Simulation summary

Crystal  Symmetry  System  Theory  Remark  Result
clean Mo(110) surface  -  HfCl4 adsorbed on a full inhibitor layer of butanal (bound by butanal → C4H7O* + ½ H2; 5.9 per nm²), less one molecule per cell,, 1.54 nm² slab cell, gas phase at 10 Pa  transition-state theory on r2SCAN+rVV10  not checked against measurements; the adsorbed precursor has a lower state, perhaps behind a barrier; with estimated vibrations  log10 of the fractional coverage of physisorbed or chemisorbed intact molecules in equilibrium with the gas at 250 °C, not counting reactions -9.2
gaseous WCl5(OiPr)  -  name: pentachloro(isopropoxo)tungsten  ωB97M-V//ωB97X-D3(BJ)  the ion is at best metastable  energy change on structural relaxation of the cation after vertical ionization -1.04 eV
reaction SiHF2I(g) → SiHF2(g) + I(g)  -  -  ωB97M-V//ωB97X-D3(BJ)  not checked against measurements  dissociation energy at 0 K 3.33 eV
the aqueous equilibrium [SnF3(OH)3]²⁻ + HF ⇌ [SnF4(OH)2]²⁻ + H2O  -  -  r2SCAN-D4/SMD//B3LYP-D4 with no outer waters  not checked against measurements, and ωB97M-V/SMD's mean absolute error on binding constants is 8.1 log units  log10 equilibrium constant (25 °C) 9.7
bare TiN(100) surface  -  C atom (bonded to 3 H and In; one of 3 alike) of intact adsorbed InMe3, surface coverage 0.86 nm⁻²  r2SCAN on r2SCAN+rVV10 geometries  the hole is probably overscreened in this small cell  atoms-in-molecules (AIM) charge on C with the core vacancy present and its charge counted -1.26 e; extra electrons in the adsorbate's Bader volumes with the core hole relative to the ground state (overestimate of charge transfer) 0.48
a-InZnO (In:Zn = 1:3)  -  O atom (neighbours Zn at 1.84 Å (which has 3 O), Zn at 2.01 Å (4 O), Zn at 2.08 Å (4 O), Zn at 2.35 Å (5 O); 3.54 Å from the defect) at an O vacancy (charge +2; the missing O was bonded to 1 In and 3 Zn; nearest metals In at 2.1 Å, Zn at 2.3 Å, Zn at 2.7 Å, Zn at 3.1 Å and Zn at 3.2 Å), 1 eV broadening, energies calibrated against the measured ZnO peak  r2SCAN with a full core hole  not checked against measurements; a learned potential made the glass  O K-edge XANES peak height (absolute cross section, peak 1 of 4) 0.99 Mb; O K-edge absorption cross section at the 2nd of 4 peaks 0.57 Mb; O K-edge XAS peak height (absolute cross section, 3rd of 4 peaks) 0.53 Mb; O K-edge XAS intensity at the top of peak 4 of 4 (as a cross section) 0.47 Mb
pristine rutile TiO2(110)  -  etch step CH2F2(g) → CH2F (on 1 O and 1 Ti) + F (on 1 Ti) (CH2F2 breaking its C-F bond), periodic surface cell, 1.15 nm² in area  transition-state theory on RPBE//r2SCAN+rVV10  not checked against measurements; sensitive to the slab's thickness  log10 of the rate of passing over the activation barrier in s⁻¹ per available site, gas reactant at 1 Torr, 25 °C -27.0; log10 of the rate of passing over the activation barrier in s⁻¹ per available site, gas reactant at 1 Torr, 250 °C -14.9; log10 of the rate of passing over the activation barrier in s⁻¹ per available site, gas reactant at 1 Torr, 600 °C -8.2
a-Si3N4 with 4.3 NH2 sites and 4.3 NH sites per nm² of surface  -  surface Si atom (bonded to 4 N, and to N of the adsorbate; 1.7 Å below the adsorbate-free surface's top heavy atom) beside intact adsorbed pyridine, surface coverage 0.86 nm⁻²  r2SCAN on r2SCAN+rVV10 geometries  one small patch, and a learned potential made the glass; the surface is metastable, as it has a lower form  Q_Bader of Si (ground state) 3.05 e; atoms-in-molecules (AIM) charge on Si with the core vacancy present and its charge counted 2.86 e
gas-phase reaction AlH(CH3)F → Al(CH2)F + H2  -  -  r2SCAN+rVV10//PBE0-D3(BJ)  not checked against measurements  Δ_rH(298 K) 303.7 kJ/mol
alpha-quartz SiO2  P3_221, No. 154  Fe atom occupying a Si lattice site (Fe_Si), charge -2, spin 2, about C2 symmetry, nucleus: O with 1 Si at 1.56 Å and 1 Fe at 1.95 Å, 1.95 Å from the atom with the most spin, mean of 2 alike  HSE06  -  Fermi contact hyperfine coupling a_iso of ¹⁷O -9.28 MHz; ¹⁷O axial hyperfine parameter b with A∥ = a + 2b -1.29 MHz; C_Q(¹⁷O) -2.59 MHz; EFG asymmetry parameter η 0.79; atomic spin population (Voronoi partitioning) 0.062 electrons; atomic s spin population ρ_s (PAW sphere) 0.004 electrons
MgO  -  C atom occupying an O lattice site (C_O), charge +3, spin 1/2, about Cs symmetry, nucleus: Mg with 6 O at 1.99 to 2.15 Å and 1 C at 2.40 Å, 2.4 Å from the atom with the most spin  HSE06  this charge is never the stable one; the isotropic part lacks core polarization  isotropic part of the ²⁵Mg hyperfine tensor -1.13 MHz; anisotropic ²⁵Mg hyperfine coupling constant b (A∥ = a + 2b) -0.24 MHz
a free-standing (111) film of 5 cation layers cut from polar orthorhombic (Pca21) Hf0.5Zr0.5O2  -  polar axis c, Hf and Zr in alternate planes, with 4 × (O added as a peroxide) on each face per 45 Å² cell  r2SCAN+rVV10  not checked against measurements  average bond distance in metal layer 1 counting from the positively polarised surface 2.150 angstrom; average bond distance in metal layer 2 counting from the positively polarised surface 2.122 angstrom; average bond distance in metal layer 3 counting from the positively polarised surface 2.130 angstrom; average bond distance in metal layer 4 counting from the positively polarised surface 2.134 angstrom; average bond distance in metal layer 5 counting from the positively polarised surface 2.138 angstrom
wurtzite GaN  P63mc  Co on Ga's site, in its lowest form at each charge  HSE06  not checked against measurements  lowest principal value of the force dipole tensor at defect charge q = 0 (positive when it dilates the crystal) -0.6 eV; middle principal value of the elastic dipole tensor P_ij at q = 0 (positive = expands the crystal) -0.4 eV; largest principal value of the elastic dipole tensor in charge state 0 (positive for lattice expansion) 0.8 eV
the gas-phase dissociative electron attachment e⁻ + SnCl2(C2H4) → SnCl(C2H4) + Cl⁻  -  -  PBE0-D3(BJ)//ωB97X-D3(BJ)  not checked against measurements  thermodynamic threshold (T = 0 K) 0.14 eV
intrinsic SF on (111) in a disordered face-centred cubic Cu0.75Ag0.25 alloy  -  no solute redistribution  r2SCAN  rough  dilation normal to the fault plane 0.02 angstrom
gas-phase electron–ZnClI collision process yielding the ZnI⁺ fragment ion, a neutral Cl atom and 2 free electrons  -  -  B2GP-PLYP-D3(BJ)//ωB97X-D3(BJ)  not checked against measurements  thermodynamic threshold (T = 0 K) 12.51 eV